Crystal  Case  Theory  Remark  Result
SiO<sub>2</sub> (amorphous, dried, strained and exposed Si, free OH: 1.4/nm²)  N atom (bonded to C and N) of intact adsorbed 1,2,4-triazole, adsorbate coverage of 0.69 per nm²  r2SCAN+rVV10  one small patch, and a learned potential made the glass; the surface is metastable, as it has a lower form  internuclear distance of the nitrogen-carbon bond 1.31 Å; length of the N–N bond 1.36 Å; height above the topmost non-hydrogen atom of the adsorbate-free surface 1.9 Å
hydroxylated monoclinic HfO2(-111), with 2.3 terminal OH and 2.3 bridging OH per nm²  N atom (in C8H20HfN2; bonded to 2 C and Hf) of the adsorbed product of the step O-H* + O-Hf(NEt2)3* → (O)2Hf(NEt2)2* + HNEt2 (earlier: Hf(NEt2)4 binds at O-H and loses NEt2 as HNEt2), coverage 0.76 per nm²  r2SCAN+rVV10  the product may have lower forms  internuclear distance of the nitrogen-carbon bond 1.46 Å; internuclear distance of the nitrogen-hafnium bond 2.03 Å; height above the topmost non-hydrogen atom of the adsorbate-free surface 1.9 Å